* LaYAl2O6 [R32]: LAK heat of formation -3.6 eV/atom
* PbSiCSn [P3m1]: rev-vdW-DF2 heat of formation 0.4 eV/atom
* AlMoN2 [P63/mmc]: AM05 heat of formation -0.8 eV/atom
* AlBP2 [R3m]: PBEsol+D3(BJ) heat of formation -0.2 eV/atom
* Ba2Cu2CS [P-6m2]: r²SCAN heat of formation -0.3 eV/atom
* Li2SrHfGe2 [P-62m]: r²SCAN (remark: doubtful: it includes the strain energy of another functional's geometry) heat of formation -0.5 eV/atom
* NaLiFe2O4 [Imma]: PBE+U heat of formation -1.9 eV/atom
* Hf2Ta3C5 [R-3m]: PET-MAD-S 1.6 (machine-learned potential) heat of formation -0.9 eV/atom
* Hf4CrN5 [I4/m]: RPBE (remark: doubtful: it includes the strain energy of another functional's geometry) heat of formation -1.2 eV/atom
* ScInGe [F-43m]: PBE heat of formation 0.1 eV/atom
* HfNbN2 [P-6m2]: r²SCAN heat of formation -1.6 eV/atom
* Cd2Ru2O7 [Fd-3m]: SevenNet-l3i5 (machine-learned potential) heat of formation -1.0 eV/atom